First-principles data

Within revPBE, CsCl-type AuZn is found to have a density of states within about 0.2 eV of the Fermi level of 0.233 states/eV per atom and a mean Fermi velocity of 15.25 10⁵ m/s. Within DFT-PBEsol, Ni3Pd (P63/mmc, hexagonal) is found to have a density of states within about 0.2 eV of the Fermi level of 2.063 states/eV per atom, a spin polarisation near the Fermi level of -82.96 % and a largest spin moment on one atom of 0.684 μB.